Computed values

[r2SCAN meta-GGA] Ti3MoW2Ge2Si (Amm2): average distance d_avg from W to the 4 nearest atoms = 2.541 angstrom